Simulation summary

1. low-density a-InGaZnO<sub>4</sub> model with ρ = 5.53 g·cm⁻³, Ga atom (bonded to 4 O; 2.48 Å from the defect) at an O vacancy (charge 0; the missing O was bonded to 1 In and 2 Ga; nearest metals Ga at 1.6 Å, In at 1.7 Å, Ga at 2.5 Å, Zn at 3.0 Å and Ga at 3.5 Å): r2SCAN (remark: such values missed their lab check; a learned potential made the glass) C_Q (e²qQ/h) of ⁷¹Ga 19.0 MHz, EFG asymmetry parameter η 0.59